Computed values

monoclinic SnZrS₄ (space group P2/m), two-dimensional (2D) nanosheet, 3L | optB88-vdW | E_vac − E_VBM: 6.58 eV
cubic W (tungsten) (space group Im3̄m), (111) facet, slab thickness = 5.5 Å | DFT-PBE | work function φ: 4.19 eV; vs measured: work function = 4.6 eV ((111) face, clean substrate before CO adsorption)
rhombohedral Sc₂Lu₃N₅ (space group R3̄m), O_N (site 1 of 3), doped with 6.67% oxygen | DFT-PBE | a: 3.294 Å | unit cell dimension c: 40.30 Å | average distance from the impurity site to the 6 nearest atoms: 2.393 Å | volume change per atom: -0.390 %
monoclinic ordered KCl₀.₆Br₀.₄ (space group C2/m) | PET-MAD-S 1.6 (machine-learned potential) | lowest ω_opt(Γ) (< 0 if imaginary): 56.59 cm^-1
Ga3Al5N8 (space group P3m1), Pb substituting for Ga (site 2 of 3), 16.7% Pb | PBE+D3 (remark: doubtful: the moment doesn't fit the electron count, so bands are partly filled on this k-mesh) | total spin moment per cell: 0.779 μB | maximum local spin moment: 0.299 μB
cubic Ni₄TaTi (space group F4̄3m), Ni_Ta×, 24 atoms/cell | DFT-PBE | mean outward relaxation of the nearest neighbours around the defect: -0.042 Å | maximum host-atom displacement: 0.301 Å
InBiSe₃, Ga_In in a sheet, biaxial ε∥ = -0.8%, doping level 1 in 7 | DFT-r2SCAN (remark: doubtful) | electron affinity (EA): 4.83 eV
InLa₃, slab model of the (111) surface, ~9 Å thick, outermost In replaced by Mg | DFT-PBE | average nearest-neighbor distance ⟨dNN⟩: 3.464 Å | thickness d from the bottommost to the topmost atom: 5.760 Å | minimum distance d_min from a substitution site to any atom in the rest of the slab: 3.483 Å
trigonal ordered GaP₀.₅As₀.₅ (space group P3m1), (112̄0) facet, slab thickness = 5.9 Å | HSE06@PBE | E_vac − E_VBM: 5.84 eV
CsKRb2I2Br2 (space group I-4m2) | DFT-PBE | atomic volume: 49.4 Å3/atom
monoclinic AlGa₃P₂Sb₂ (space group Cm), Te_Sb (next to 2 Al and 2 Ga), 1 in every 8 substituted | DFT-r2SCAN | a: 15.12 Å | b: 4.132 Å | unit cell dimension c: 7.085 Å | average distance from the impurity site to the 4 nearest atoms: 2.711 Å | volume change per atom: 0.469 %
tetragonal Ba₂AlTaO₆ (barium aluminum tantalate) (space group P4/mmm) | DFT-PBE | a: 4.032 Å | unit cell dimension c: 8.091 Å
orthorhombic MoWTa (space group Fmm2) | DFT-PBEsol | atomic volume: 16.1 Å3/atom
monoclinic Sn₂GeSiO₈ (space group C2) | DFT-PBEsol | atomic volume: 15.8 Å3/atom
tetragonal CdCr₂Se₄ (cadmium chromium selenide) (space group I4₁/amd), Cl_Se, 1 in every 16 substituted | RPBE (remark: doubtful: the moment doesn't fit the electron count, so bands are partly filled on this k-mesh) | total spin moment per cell: 24.89 μB | maximum local spin moment: 3.402 μB
monoclinic ordered Hf₀.₅Zr₀.₅O₂ (space group Pc) | PBEsol0 | computed widest DOS gap near the Fermi level EF: 6.077 eV | computed energy of the lowest unoccupied state relative to the highest occupied state: 6.077 eV
RuCuAl4 (space group I422), (100) surface, 5.9 Å film | MACE-MPA-0 (machine-learned potential) | surface energy per unit area: 1.56 J/m^2
tetragonal Cu₂Ca₃O₄Cl₂ (space group I4/mmm), (101) facet, slab thickness = 7.6 Å | DFT-PBE | average nearest-neighbor distance ⟨dNN⟩: 2.209 Å | height difference between the highest and lowest nuclei in the film: 7.463 Å | minimum distance between any two atoms: 1.907 Å
trigonal MoTiS₂Te₂ (space group P3m1), In_Ti, 1 in every 4 substituted | rev-vdW-DF2 | mean density of states in a window of roughly ±0.4 eV centred on EF: 0.369 states/eV per atom
monoclinic VTiHf₂O₈ (space group P2/m), neutral vanadium on the hafnium site, 24 atoms/cell | r2SCAN+rVV10 | computed energy of the lowest unoccupied state relative to the highest occupied state: 0.616 eV
SnGeSi14 (space group Amm2) | revPBE | directional harmonic mean hole mass ⟨1/mh*⟩⁻¹: 0.206 m_0
tetragonal Ti₂CN (space group P4/mmm), (110) facet, slab thickness = 8.5 Å | DFT-PBE | work function φ: 3.45 eV
monoclinic Al₃CuHf₂ (space group Cm), (010) facet, slab thickness = 6.4 Å | MACE-MPA-0 (machine-learned potential) | surface energy per unit area: 1.60 J/m^2
tetragonal ordered Sn₀.₅Ge₀.₅O₂ (space group P4̄2₁m), (001) facet, slab thickness = 6.1 Å | DFT-PBEsol | E_vac − E_VBM: 7.89 eV